First-principles data

We ran MACE-MPA-0 (machine-learned potential) on Al substituting for Zn (site 1 of 2) in Cd2ZnS3 (P3m1) (1 in 6) and found that its energy of substitution is -0.25 eV.
When substitutional Cl on the S site (Cl$_{S}$) (site 2 of 2) in SSeZn$_{2}$ (R3m) (substituted fraction x = 1/8) is calculated with PET-OMat-S+D3(BJ) (machine-learned potential), the energy of substitution is 0.67 eV.
We ran DFT (LDA) on Ge substituting for Ga in In3GaSe3S (P3m1) (1 in 4) (remark: doubtful: it includes the strain energy of another functional's geometry) and found that its energy of substitution is 1.32 eV.
We ran DFT (LDA) on substitutional Cl on the I site (Cl$_{I}$) in demicheleite-(I) (BiIS) (substituted fraction x = 1/8) (remark: doubtful: it includes the strain energy of another functional's geometry) and found that its energy of substitution is -0.32 eV.
When substitutional Cd on the Ga site (Cd$_{Ga}$) (site 2 of 4) in Ga$_{6}$NP$_{5}$ (Cm) (substituted fraction x = 1/18) is calculated with r2SCAN+rVV10, the energy of substitution is 1.07 eV.
When substitutional Sn on the Al site (Sn$_{Al}$) (next to 4 As) in Al$_{3}$As$_{2}$P (I-4m2) (substituted fraction x = 1/15) is calculated with MACE-MPA-0+D3(BJ) (machine-learned potential), the energy of substitution is 0.71 eV.
We ran optB88-vdW on substitutional Cl on the S site (Cl$_{S}$) in MoSTe$_{3}$W (P3m1) (substituted fraction x = 1/4) (remark: doubtful: it includes the strain energy of another functional's geometry) and found that its energy of substitution is 1.16 eV.
When N substituting for C (site 4 of 4) in SnSi5C6 (R3) (1 in 12) is calculated with PBE+D3(BJ) (remark: doubtful: it includes the strain energy of another functional's geometry), the energy of substitution is 0.66 eV.
When substitutional In on the Zn site (In$_{Zn}$) in CdHgS$_{3}$Zn (P3m1) (+2% biaxial strain in the (0001) plane (indexed on the ordered cell), 1 in 4) is calculated with optB88-vdW, the energy of substitution is 0.72 eV.
When substitutional Bi on the Pd site (Bi$_{Pd}$) in Ag$_{2}$O$_{2}$Pd (C2/m) (substituted fraction x = 1/7) is calculated with rSCAN (remark: doubtful: it includes the strain energy of another functional's geometry), the energy of substitution is 0.24 eV.
When substitutional Zr on the Ti site (Zr$_{Ti}$) in Si$_{4}$TaTi (F222) (substituted fraction x = 1/6) is calculated with PET-OMat-S (machine-learned potential), the energy of substitution is 0.23 eV.
When substitutional As on the S site (As$_{S}$) (site 2 of 2) in Cd$_{3}$SSe$_{2}$ (R3) (substituted fraction x = 1/4) is calculated with DFT-PBEsol, the energy of substitution is 2.15 eV.
When substitutional Ta on the Nb site (Ta$_{Nb}$) in NbSe$_{2}$Te$_{2}$W (P3m1) (substituted fraction x = 1/4) is calculated with PBE+rVV10L (remark: doubtful: it includes the strain energy of another functional's geometry), the energy of substitution is 0.21 eV.
We ran PET-OMAD-S (machine-learned potential) on substitutional Sb on the Ge site (Sb$_{Ge}$) (site 3 of 3) in Ge$_{3}$Si$_{5}$ (R3m) (substituted fraction x = 1/12) and found that its energy of substitution is 0.85 eV.
When Ba substituting for La in LaPd2Ge2 (I4/mmm) (1 in 5) is calculated with DFT (r2SCAN), the energy of substitution is 1.32 eV.
When Cl substituting for S (next to 3 Sn) in TiSnS2Te2 (P3m1) (1 in 8) is calculated with PBE+D3(BJ), the energy of substitution is -0.50 eV.
We ran DFT (r2SCAN) on Zn at the In position (Zn_In) in ordered Al0.5InGa0.5O3 (#187) (site fraction 1/6) and found that its energy of substitution is 2.73 eV.
When substitutional In on the Sn site (In$_{Sn}$) in CaF$_{6}$Sn (R-3) (substituted fraction x = 1/4) is calculated with rSCAN (remark: doubtful: it includes the strain energy of another functional's geometry), the energy of substitution is 4.11 eV.
When substitutional Ag on the Cu site (Ag$_{Cu}$) (site 2 of 2) in Cu$_{3}$Ni$_{3}$Sn$_{2}$ (Pmm2) (substituted fraction x = 1/12) is calculated with DFT-PBEsol, the energy of substitution is 0.46 eV.
We ran PW91 on substitutional Sb on the Pb site (Sb$_{Pb}$) (next to 13 Li and 1 Pb) in Li$_{7}$Pb$_{2}$ (Cmmm) (substituted fraction x = 1/8) and found that its energy of substitution is -1.16 eV.
When P substituting for Si (site 2 of 3) in 6H-SiC (P63mc) (1 in 24) is calculated with DFT-PBE, the energy of substitution is 1.78 eV.
When substitutional Al on the Zn site (Al$_{Zn}$) in MgTe$_{3}$Zn$_{2}$ (Imm2) (substituted fraction x = 1/10) is calculated with PET-OMat-S (machine-learned potential), the energy of substitution is 0.60 eV.
We ran PET-OMat-S (machine-learned potential) on substitutional P on the S site (P$_{S}$) in Pt$_{2}$SSe$_{2}$Te (P3m1) (substituted fraction x = 1/4) (remark: doubtful: it includes the strain energy of another functional's geometry) and found that its energy of substitution is 0.08 eV.
When substitutional In on the Ga site (In$_{Ga}$) (site 1 of 3) in AsGa$_{6}$P$_{3}$Sb$_{2}$ (P1) (substituted fraction x = 1/18) is calculated with DFT (r2SCAN), the energy of substitution is 0.34 eV.